| Compound | Symmetry | Functional | Electronic density of states near the Fermi level (within about 0.2 eV) [states/eV per atom] | Spin polarisation near the Fermi level [%] | Maximum atom-resolved spin moment [μB] |
|---|---|---|---|---|---|
| CuBi2CrO6 | C2/m, monoclinic | GGA-PBEsol | 0.337 | 89.64 | 1.595 |